Simulation summary

formula, symmetry, experiment, method, remark, formation enthalpy [eV per atom]
YHf2N3, P-3m1, -, HSE06, doubtful: it includes the strain energy of another functional's geometry, -1.82
MgPt2Al, P4/mmm, -, LAK, doubtful: it includes the strain energy of another functional's geometry, -0.98
La6Al3GaGe2, #5, -, r2SCAN, -, -0.68
WPd4, #166, -, RPA@r²SCAN, -, -0.03
Pd2Cd5Cu, #65, -, PET-OMat-S (machine-learned potential), doubtful: it relaxed to a cell whose proportions differ from the given one's by over 8%, -0.18
Li2AcBSe4, #121, -, r2SCAN, -, -1.35
MgAg2GeSSe3, #8, -, MACE-MPA-0 (machine-learned potential), -, -0.47
Ti2Nb2VN5, P3m1, -, r2SCAN, -, -1.41
ordered ZnS0.75Te0.25, #160, -, vdW-DF3-opt1, -, -0.71
ordered Zr0.5Hf0.5N, #59, -, r²SCAN+D3(BJ), -, -2.00
HfNb2VC4, #139, -, HSE06, doubtful: it includes the strain energy of another functional's geometry, -0.66
Mo3Co, #223, -, LDA, doubtful: it includes the strain energy of another functional's geometry, 0.06
In2Ga4PBi5, #156, -, HSE06, -, -0.05
Hf6Se5S, #189, -, PBEsol, -, -1.24
BaMgAu2, R-3m, -, LDA, -, -0.67
WMo2Re, P4/mmm, -, r2SCAN, -, 0.04
LaNiAl, #189, -, PBEsol, -, -0.50
Cd4S3Te, R3m, -, LDA, doubtful: it includes the strain energy of another functional's geometry, -0.54
Al2S2ClBr, #8, -, r²SCAN+D3(BJ), -, -1.46
AlSeI, #12, -, MS2, doubtful: it includes the strain energy of another functional's geometry, -0.90
CsCa4As3, P4/mmm, -, r2SCAN, -, -1.13
RbNa2P, #225, -, PBEsol, -, -0.23
TiMo3C2N2, P-3m1, -, LDA, doubtful: it includes the strain energy of another functional's geometry, -0.79
Zr3RhGa5, P-62m, -, HSE06, doubtful: it includes the strain energy of another functional's geometry, -0.80
Ba2Sr2As2O, I4/mmm, -, HSE06, -, -1.76
Cu2Co, #164, -, optPBE-vdW, -, 0.21
Zr2Ir3Ga2, #166, -, PET-OMat-S (machine-learned potential), -, -0.69
β-tungsten disilicide, -, "WSi2 (I4/mmm): formation enthalpy -91.8 kJ/mol, or -0.317 eV/atom", r2SCAN, -, -0.24
Au2Si, #36, -, optB88-vdW, doubtful: it includes the strain energy of another functional's geometry, 0.09
La2Mn2O3S2, I4/mmm, -, r2SCAN, -, -2.60
ordered CdS0.2Te0.8, #44, -, HSE06, doubtful: it includes the strain energy of another functional's geometry, -0.60
Ru3Ge2, #164, -, GAM, -, -0.04